DFT results

r²SCAN+D3(BJ)-ATM gives RbAgBr2 (P4/nmm) a lowest optical phonon at the zone centre (negative if imaginary) of 22.44 cm⁻¹, a mean electronic relative permittivity of 3.234, a long-wavelength refractive index (mean over directions) of 1.798 and a birefringence (extraordinary less ordinary index) of -0.050.

SevenNet-l3i5 (machine-learned potential) predicts that Sn₂AgMgSr (I4̄m2, #119) has a lowest optical phonon at the zone centre (negative if imaginary) of 16.62 cm⁻¹.

PBEsol gives GaB₄As₃PSb (P1, #1) a lowest optical phonon at the zone centre (negative if imaginary) of 142.8 cm⁻¹, a mean electronic relative permittivity of 11.49 and a long-wavelength refractive index (mean over directions) of 3.390.

HSE06 gives CuAu-ordered CuInS2 (P-4m2) a lowest optical phonon at the zone centre (negative if imaginary) of 68.62 cm⁻¹.

PBEsol predicts that BiIn₄Sb₃ (P4̄3m, #215) (under uniaxial strain of +2.4% in the [001] direction) has a lowest optical phonon at the zone centre (negative if imaginary) of 29.65 cm⁻¹.

HSE06 predicts that RbCsTe (F4̄3m, #216) has a lowest optical phonon at the zone centre (negative if imaginary) of 60.55 cm⁻¹.

rVV10 predicts that PtSeS (P2/m, #10) has a lowest optical phonon at the zone centre (negative if imaginary) of 25.14 cm⁻¹.

r²SCAN+rVV10 gives GeBi2SeTe3 (R3m) (+3.6% biaxial strain in the (11-20) plane, other dimensions held) a lowest optical phonon at the zone centre (negative if imaginary) of 22.28 cm⁻¹.